Calculated properties

| formula | space group | case | theory | remark | result |
|---|---|---|---|---|---|
| wet-etch step in which HF in water breaks the Ge-Si bond of the SiGe cluster model Ge(SiH3)(OH)2-SiH3 | - | adduct-free direct pathway, 1 M etchant, 4 added explicit waters | ωB97M-V/C-PCM//B3LYP-D4 | this method missed its lab check; the change with temperature is unreliable; ωB97M-V's barriers for Ge and SiGe are far above those from measured etch rates | log10 of the Eyring rate per bond in s⁻¹ (80 °C, 1 mol/L of etchant) -11.7 |
| hydroxylated monoclinic HfO2(-111) surface with terminal and bridging OH densities of 2.3 and 2.3 nm⁻², respectively | - | reaction O-H* + NiCp2 → O-Ni(C5H5)* + CpH (first ligand exchange), 1.31 nm² surface cell | RPBE//r2SCAN+rVV10 | r2SCAN+rVV10 missed its lab check on barriers; a higher saddle may lie on the way; a spin crossing wasn't calculated; the saddle may be that of another motion | activation barrier (largest rise from a minimum to a saddle) 1.40 eV; transition-state energy (relative to the separated reactants) 1.74 eV; reverse barrier (largest rise from a minimum to a saddle) 0.79 eV; overall barrier (largest rise from any state to a later one, desorption included) 1.74 eV |
| β-Ga2O3(010) surface without terminating groups | - | etch step *OH + *OH → *O + H2O(g) (H2O forming from OH and a neighbouring OH; once the site has reacted with 2 HCl), 1.37 nm² surface cell | rev-vdW-DF2//r2SCAN+rVV10 | not checked against measurements; a higher saddle may lie on the way; includes a rearrangement after desorption; the initial surface may have a lower form; the saddle covers only a later part of the step; the surface is metastable, as it has a lower form | overall barrier (largest rise from any state to a later one, desorption included) 2.25 eV |
| amorphous Ga-Zn oxide (Ga:Zn = 1:2) | - | O atom (bonded to 3 Ga; 2.47 Å from the defect) at an O vacancy with one H 3.8 Å away (charge -1; as H on metal; the missing O was bonded to 2 Ga and 1 Zn; the metals nearest to the vacant site are Zn at 1.7 Å, Ga at 1.8 Å, Zn at 2.1 Å, Zn at 2.4 Å and Zn at 2.8 Å) | r²SCAN | such values missed their lab check; a learned potential made the glass; metals trap two of the electrons, and in HSE06 such forms are almost never as stable as charge +1 | quadrupole coupling C_Q of ¹⁷O 6.20 MHz; field-gradient asymmetry η 0.09 |
| W–O bond cleavage in WO2(OH)-OWO2OH (a cluster model of WO3) by H2O2 in aqueous solution with the reagent's O–O bond left intact | - | plus 3 explicit H2O, etchant conc. 1 M, route beginning with attachment of the incoming group to the metal | ωB97M-V/C-PCM//B3LYP-D4 | this method missed its lab check; includes the metal's uptake of water; the metal may hold too few waters; forms with a further bridge, which can be much lower, were left out | Gibbs energy of the third intermediate relative to the separated reactants (with the bond whole and a new group other than water on the metal, 25 °C) -96.3 kJ/mol; Gibbs energy of the fourth transition state relative to the separated reactants (H transfer, 25 °C) -17.4 kJ/mol; Gibbs energy of the fourth intermediate relative to the separated reactants (with the bond whole and a new group other than water on the metal, 25 °C) -71.9 kJ/mol; Gibbs energy of the fifth transition state relative to the separated reactants (W-O breaks, 25 °C) -35.2 kJ/mol; Gibbs energy of the product complex relative to the separated reactants (25 °C) -38.2 kJ/mol |
| ditungsten nitride | I4_1/amd, no. 141 | isolated 0.79 nm thick (001) slab, 12-atomic-layer film, top and bottom W-terminated, cut placed 0.14 Å above the next N layer, 300 K, current along whichever in-plane ⟨100⟩ axis conducts less | PBEsol + non-self-consistent spin-orbit coupling on rescaled r2SCAN geometries | not checked against measurements | ballistic conductance per width (Fermi level shifted by -0.2 eV) 5.76 G₀/nm; ballistic conductance per width (Fermi level shifted by -0.1 eV) 5.53 G₀/nm; ballistic conductance per width (Fermi level shifted by +0.1 eV) 4.29 G₀/nm; ballistic conductance per width (Fermi level shifted by +0.2 eV) 4.54 G₀/nm |
| one carbon atom introduced into the amorphous Ta4N structure | - | single cell, highest saddle along the lowest-barrier percolating path, neighbours Ta at 2.01, 2.02, 2.11, 2.20 Å, no ZPE | PBEsol on rescaled r2SCAN geometries | not checked against measurements; a cell of the glass isn't fully settled; the settled glass's own saddles weren't calculated, which makes the barrier unsure; a most stable site has a host atom moved to another place, and a lower one may have been missed; for H in metallic glasses such barriers are mostly above the measured ones; a learned potential made the glass | activation energy of diffusion 2.40 eV |
| gas-phase dissociative ionization e⁻ + SnMe2(iPr) → SnMe(iPr)⁺ + CH3 + 2 e⁻ | - | - | CCSD(T)//ωB97X-D3(BJ) | not checked against measurements | thermochemical threshold energy at 0 K 9.11 eV |
| reaction Al(N(CH3)2)2(EtCp)* → Al(N(CH3)2)(EtCp)* + N(CH3)2* on Al/Ru-terminated RuAl(110) | - | - | rev-vdW-DF2 | - | Al-N distance in the transition state (breaking bond) 2.56 Å; magnitude of the transition state's imaginary frequency (rigid slab) 290 cm-1; net Bader charge on the adsorbate in the transition state -0.46 e; zero-point correction to the forward barrier -0.09 eV |
| SiO2(101) (α-cristobalite, 4.9 single silanols/nm²) | - | reaction O-Ta(NMe2)4* + N2H4 → O-Ta(NMe2)3(NHNH2)* + HNMe2 (co-reactant's ligand exchange; following O-H* + Ta(NMe2)5 → O-Ta(NMe2)4* + HNMe2; the grafted Ta is bonded to one O of the surface), 1.63 nm² supercell | r2SCAN+rVV10 | the saddle covers only a later part of the step | zero-point correction to the activation barrier (from the start of the path) -0.08 eV; zero-point correction to the transition-state energy (relative to the separated reactants) 0.00 eV |
| the reactant complex of the gas-phase protolysis WOCl3F + HF → WOCl2F2 + HCl | - | singlet | PW6B95-D3(BJ)//ωB97X-D3(BJ) | not checked against measurements | enthalpy at 298 K relative to the separated reactants -28.5 kJ/mol |
| ordered Mg0.5Zn0.5O | Pmc2_1, no. 26 | Sn_Zn center, ordered phase of the alloy | r²SCAN | - | Bader charge of the Sn atom (defect charge +2) 2.39 e; Bader charge of the Sn atom (defect charge +1) 1.97 e; Bader charge of the Sn atom (defect charge 0) 1.45 e |
| one hydrogen atom introduced into the amorphous Ru80P20 structure | - | in one cell, at the highest saddle of the easiest endless path, with nearby atoms Ru 1.74, Ru 1.76, Ru 1.83, Ru 2.10, Ru 2.21 Å away | r²SCAN | a learned potential made the glass | Bader charge of H -0.19 e; rough partial volume of H 3.0 Å³; largest displacement of a host atom (one of Ru) 0.12 Å |
| F on N's site with added H near the interface of Al2O3 on GaN(0001) | - | 4.7 Å inside GaN from interface 1, Al2O3/GaN on the (0001) Ga face | HSE06 | one site in one model; not checked against measurements | binding energy (positive if bound) relative to interstitial H 5.1 Å into the GaN (Fermi level at mid-gap of GaN) 0.06 eV; binding energy (positive if bound) relative to interstitial H 5.1 Å into the GaN (Fermi level at the CBM of GaN) 1.34 eV |
| the gas-phase silylation NbBr5 + SiH2Cl2 → Nb(SiHCl2)Br4 + HBr | - | - | ωB97X-D3(BJ) | an atom bridges the metal and another atom in the product | reaction entropy at 298 K and 1 bar -12.4 J/(mol K); zero-point contribution to the reaction enthalpy -5.4 kJ/mol |
| hafnon (hafnium silicate) | - | Fe_Hf center, ground-state structure at each charge state q | HSE06 | the supercell may bias an open shell's anisotropy; not checked against measurements | transition level above the valence band top at a hydrostatic volume change of -1.5% (-1/-2) 4.176 eV; transition level above the valence band top at a hydrostatic volume change of +1.5% (-1/-2) 3.860 eV; transition level above the valence band top at -2% biaxial strain in the (001) plane (-1/-2) 4.310 eV; transition level above the valence band top at +2% biaxial strain in the (001) plane (-1/-2) 3.737 eV; transition level above the valence band top at -1% strain under uniaxial stress along [100] in the most favourable orientation (-1/-2) 4.087 eV; transition level above the valence band top at +1% strain under uniaxial stress along [100] in the most favourable orientation (-1/-2) 3.950 eV |